First-principles data

Ag₂F₁₄MgZr₂ (space group C2/m) by DFT-HSE06 => sizes of the largest moments within atomic spheres (Ag) 0.61 μB
CuPtRhTi (space group Pmmm) by DFT-r2SCAN => shear modulus 103 GPa, Young's modulus 267 GPa, Poisson ratio 0.30, density 12.3 g/cm³, hydrostatic bulk modulus 225 GPa, universal anisotropy index 0.47
AgAsPd₆ (space group C2/m) by DFT-r2SCAN => volume 15 Å³ per atom
Pd₃V (space group Pmmn) by r²SCAN+SOC => magnetic anisotropy constant 0.67 MJ/m³, magnetic anisotropy energy 0.24 meV per magnetic atom
Mg₂Ni₇ (space group C2/m) by DFT-r2SCAN => bulk modulus 148 GPa
CaY2ScS4 (space group P2/m) by DFT-r2SCAN => unscreened plasma energy of free electrons 4.96 eV, least unscreened plasma energy over polarisations 4.68 eV, lowest plasmon 2.57 eV, width of clear window above plasmon 1.15 eV, plasmonic quality −ε1/ε2 at 633 nm 2.4, sunlight absorbed by an opaque piece 33 %
Hf6CoSb2 (space group P-62m) by DFT-r2SCAN => resistivity times mean free path along worst axis 66.2 ×10⁻¹⁶ Ω m²
tetragonal FOY (space group P4/nmm) by DFT-r2SCAN => bulk over shear modulus 2.39, longitudinal sound speed 6.42 km/s, transverse sound speed 3.33 km/s, mean sound speed 3.73 km/s, Debye temperature 468 K, minimum lattice thermal conductivity 1.3 W/(m K)
InIr₂Te₃ (space group P3̄m1) by r²SCAN+rVV10 => absorption of a small sphere in water (400 to 700 nm) 14 μm²/μm³, absorption of a small sphere in water (700 to 1350 nm) 6.8 μm²/μm³
In2HfBr5Cl (space group I4mm) by r²SCAN+rVV10 => nearest neighbours (Hf–Cl) 2.41 Å, nearest neighbours (Hf–Br) 2.60 Å, nearest neighbours (In–Br) 3.38 Å
I₃InRb (space group P1̄) by DFT-r2SCAN => r2SCAN gap without the coupling 2.49 eV
SV (space group Cmcm) by DFT-r2SCAN => electron density of states mass 5.6 m_e, effective density of conduction states at 300 K 3.3e+20 per cm³, distance to the next conduction band of its spin 0.00 eV, hole mass 3.6 m_e, hole density of states mass 8.6 m_e, effective density of valence states at 300 K 6.3e+20 per cm³
Ge₄Sc₅ (space group C2/m) by DFT-r2SCAN => log moment slope with log volume 0.75, hydrostatic bulk modulus 89.8 GPa
BaPd3In2 (space group P6/mmm) by DFT-r2SCAN => plasma frequency 4.60 eV, rms Fermi velocity 8.87 ×10⁵ m/s, resistivity times mean free path 22.4 ×10⁻¹⁶ Ω m², lowest plasma frequency 2.42 eV, highest plasma frequency 7.19 eV, resistivity times mean free path along best axis 9.92 ×10⁻¹⁶ Ω m²
Al₃CoHf₂ (space group P6₃/mmc) by DFT-r2SCAN => bulk modulus 137 GPa
AlV₂W (space group P4/mmm) by DFT-r2SCAN => mean Bader charge (V) 0.54 e, mean Bader charge (W) -1.35 e, mean Bader charge (Al) 0.27 e
BrCl₃MgTl₂ (space group Immm) by r²SCAN+rVV10 => field gradient Vzz (Tl) -6.50 ×10²¹ V/m², field gradient's asymmetry (Tl) 0.59, field gradient Vzz (Mg) 0.68 ×10²¹ V/m², field gradient's asymmetry (Mg) 0.72, quadrupole coupling size (Mg) 3.25 MHz, highest NQR line (Mg) 0.900 MHz
CoFeN₂ (space group R3m) by DFT-r2SCAN => Curie Weiss temperature -2840 K
ordered Rb₀.₅K₀.₅LiSe (space group P4mm) by r²SCAN+rVV10 => calculated least direct gap 3.09 eV
(CO2)(Cl2) (space group C2/m) by DFT-HSE06 => calculated band gap 4.6 eV
Te₄Ti₂Tl (space group C2/m) by r²SCAN+rVV10 => nearest neighbours (Ti–Te) 2.77 Å, nearest neighbours (Tl–Te) 3.41 Å
B₄BiO₁₂Sc₃ (space group R32) by r²SCAN shifted to the HSE06 gap => refractive index at long wavelengths 1.91, electronic permittivity 3.65, refractive index at 589 nm 1.95, birefringence at long wavelengths 0.068, birefringence at 589 nm 0.072, Abbe number 36
RbBeCmF₆ (space group P2₁/m) by DFT-r2SCAN => quadrupole coupling size (Be) 0.076 MHz, highest NQR line (Be) 0.043 MHz
MnMoN₂ (space group Pbcm) by GW (G0W0 from r²SCAN) => calculated least direct gap 0.88 eV, calculated band gap with spin-orbit coupling 0.84 eV, quasiparticle weight at valence top 0.75, quasiparticle weight at conduction bottom 0.75